Calculated properties

Bi substituting for Nb (next to 6 N) in TaNb2CN2 [P3m1] (1 in 8) was studied in DFT-PBEsol, where its substitution energy equals 6.83 eV.

Al4B4AsP5Sb2 [P1] was studied in DFT-PBEsol, where its mean distance from P to its nearest neighbour equals 2.004 Å.